Calculated properties

* GaAl₂ in I4/mmm: DFT-PBE lattice constant a 2.924 Å, lattice constant c 12.04 Å, density 3.990 g/cm³, mean distance to the nearest neighbour 2.861 Å, shortest distance between two atoms 2.841 Å
* SiO₂, slab model of the (110) surface, ~12 Å thick: DFT (LDA) lattice constant a 4.961 Å, lattice constant b 12.31 Å, mean distance to the nearest neighbour 1.590 Å, height between the outermost atoms 11.04 Å
* FeCoP2S6 in C2: rev-vdW-DF2 lattice constant a 5.788 Å, lattice constant b 10.06 Å, lattice constant c 6.540 Å, density 3.386 g/cm³, mean distance to the nearest neighbour 2.114 Å, β of the conventional cell 108.1 °
* Mg₅ZnO₆ in P31m, Ga substitutional on Mg (site 2 of 2), 20% Ga substitution: DFT-PBE lattice constant a 5.757 Å, lattice constant c 5.248 Å, mean distance from the doped site to its 4 nearest neighbours 1.939 Å, change in volume per atom 2.949 %
* InAl2P3 in Cm, Hf substituting for In (site 2 of 2), 1 in 6: DFT-PBEsol lattice constant a 14.66 Å, lattice constant b 3.956 Å, lattice constant c 9.420 Å, mean distance from the doped site to its 4 nearest neighbours 2.503 Å, change in volume per atom -0.019 %
* Hf₄SSe₆Te in Pm, Br substitutional on Se (site 4 of 6), 1/12 substitution: PBE+D3(BJ) lattice constant a 6.428 Å, lattice constant b 3.701 Å, lattice constant c 12.40 Å, mean distance from the doped site to its 3 nearest neighbours 2.788 Å, change in volume per atom 0.126 %
* ordered In₀.₆Al₀.₄P in Imm2: DFT-PBE lattice constant a 4.076 Å, lattice constant b 20.44 Å, lattice constant c 5.761 Å, density 3.828 g/cm³, mean distance to the nearest neighbour 2.450 Å, mean distance from Al to its 4 nearest neighbours 2.410 Å
* BaAl₂TiO₆ in R3̄, Ni substitutional on Al, 1/8 substitution: DFT-PBE lattice constant a 5.032 Å, lattice constant c 19.01 Å, mean distance from the doped site to its 6 nearest neighbours 1.995 Å, change in volume per atom 0.175 %